Calculated properties

At the MACE-MPA-0 (machine-learned potential) level, Al1 In3 O6 (P-6m2, no. 187) (+1.6% [11-20] uniaxial strain, lateral dimensions fixed) shows a strain energy of 2.401 meV atom⁻¹ and a σ (uniaxial, tension positive) of 3.724 GPa.
At the DFT (PBEsol) level, Al1 As3 Ga3 N1 (Pm, no. 6) (+1% biaxial strain parallel to (001), zero out-of-plane strain) shows a strain energy of 2.406 meV atom⁻¹ and a mean in-plane stress σ<sub>∥</sub> (positive = tensile) of 1.976 GPa.
According to r2SCAN+D3(BJ), cubic strontium chloride (-2.4% [110] uniaxial strain) has a strain energy of 1.701 meV atom⁻¹ and a σ (uniaxial, tension positive) of -0.801 GPa.
At the BEEF-vdW level, Cl4 Se1 Te3 Zr2 (Cm, no. 8) (+1.5% shear deformation between [100] and [010]) shows a strain energy of 0.461 meV atom⁻¹ and a shear stress τ of 0.320 GPa.
At the r2SCAN meta-GGA level, rutile hafnium oxide (-2% biaxial strain parallel to (001)) shows a strain energy of 13.03 meV atom⁻¹ and a mean in-plane stress σ<sub>∥</sub> (positive = tensile) of -8.370 GPa.
According to r2SCAN meta-GGA, B3 P2 Sb1 (P3m1, no. 156) (-1.5% biaxial strain parallel to (0001)) has a strain energy of 7.448 meV atom⁻¹ and a mean in-plane stress σ<sub>∥</sub> (positive = tensile) of -5.829 GPa.
At the DFT (PBEsol) level, Al3 As3 In1 Sb1 (P3m1, no. 156) (+3% biaxial strain parallel to (10-10), zero out-of-plane strain) shows a strain energy of 20.19 meV atom⁻¹ and a mean in-plane stress σ<sub>∥</sub> (positive = tensile) of 3.907 GPa.
According to DFT (PBEsol), Mg4 O5 Zn1 (Immm, no. 71) (-2% biaxial strain parallel to (010)) has a strain energy of 8.386 meV atom⁻¹ and a mean in-plane stress σ<sub>∥</sub> (positive = tensile) of -7.277 GPa.
At the MACE-MPA-0 (machine-learned potential) level, Al3 Co4 Ge1 (P4/mmm, no. 123) (-3% biaxial strain parallel to (001), zero out-of-plane strain) shows a strain energy of 31.70 meV atom⁻¹ and a mean in-plane stress σ<sub>∥</sub> (positive = tensile) of -15.71 GPa.
At the r2SCAN meta-GGA level, Li2PbGeS3Se (Cm) (+2% biaxial strain in the (010) plane) shows a strain energy of 3.501 meV atom⁻¹ and a mean in-plane stress σ<sub>∥</sub> (positive = tensile) of 1.222 GPa.
According to GFN1-xTB (tight binding), Al1 B7 N8 (P3m1, no. 156) (+1% biaxial strain parallel to (0001)) has a strain energy of 3.329 meV atom⁻¹ and a mean in-plane stress σ<sub>∥</sub> (positive = tensile) of 7.995 GPa.
At the HSE12s level, Si2 Sn3 (Imm2, no. 44) (+1% [010] uniaxial strain) shows a strain energy of 0.892 meV atom⁻¹ and a σ (uniaxial, tension positive) of 1.005 GPa.
According to r2SCAN+D3(BJ)-ATM, zincblende boron phosphide (+2% [110] uniaxial strain, lateral dimensions fixed) has a strain energy of 5.851 meV atom⁻¹ and a σ (uniaxial, tension positive) of 7.941 GPa.
At the PET-OMAD-S+D3(BJ) (machine-learned potential) level, K1 Li1 O1 (Cmce, no. 64) (+0.75% shear deformation between [100] and [010]) shows a strain energy of 0.005 meV atom⁻¹ and a shear stress τ of 0.027 GPa.
According to Stillinger-Weber (force field), mercury telluride (P4<sub>2</sub>/mnm, no. 136) (+1% biaxial strain parallel to (001)) has a strain energy of 1.075 meV atom⁻¹ and a mean in-plane stress σ<sub>∥</sub> (positive = tensile) of 0.474 GPa.
According to r2SCAN+D3(BJ), Bi3SbSe2Te4 (R3m) (+1.5% uniaxial strain along [1-100], other dimensions held) has a strain energy of 1.674 meV atom⁻¹ and a σ (uniaxial, tension positive) of 1.100 GPa.
According to DFT-LDA, Ba3 O1 S2 (P-3m1, no. 164) (+2.4% [1-100] uniaxial strain) has a strain energy of 2.240 meV atom⁻¹ and a σ (uniaxial, tension positive) of 1.156 GPa.
According to SevenNet-0 (machine-learned potential), cubic Laves phase NbCo<sub>2</sub> (+2% [111] uniaxial strain) has a strain energy of 2.492 meV atom⁻¹ and a σ (uniaxial, tension positive) of 3.092 GPa.
At the WC level, Cd1 Mg2 Te4 Zn1 (P-4m2, no. 115) (+2% biaxial strain parallel to (110)) shows a strain energy of 3.107 meV atom⁻¹ and a mean in-plane stress σ<sub>∥</sub> (positive = tensile) of 0.745 GPa.
According to SevenNet-0 (machine-learned potential), Cd1 In4 P4 Se1 (R3m, no. 160) (+2.4% shear deformation between [1-100] and [11-20]) has a strain energy of 1.320 meV atom⁻¹ and a shear stress τ of 0.638 GPa.
At the r2SCAN meta-GGA level, Be1 Li1 O4 V1 (I-4, no. 82) (+0.75% biaxial strain parallel to (100)) shows a strain energy of 0.494 meV atom⁻¹ and a mean in-plane stress σ<sub>∥</sub> (positive = tensile) of 0.956 GPa.
According to DFT (PBEsol), NaCuC2 (P4/mmm) (+1% uniaxial strain along [100], other dimensions held) has a strain energy of 0.220 meV atom⁻¹ and a σ (uniaxial, tension positive) of 0.411 GPa.
At the r2SCAN meta-GGA level, calcium sulfide (P6<sub>3</sub>/mmc, no. 194) (+0.5% [11-20] uniaxial strain) shows a strain energy of 0.141 meV atom⁻¹ and a σ (uniaxial, tension positive) of 0.464 GPa.
At the Stillinger-Weber (force field) level, Cd1 S2 Te3 Zn4 (R3m, no. 160) (-0.8% biaxial strain parallel to (10-10)) shows a strain energy of 1.325 meV atom⁻¹ and a mean in-plane stress σ<sub>∥</sub> (positive = tensile) of -1.030 GPa.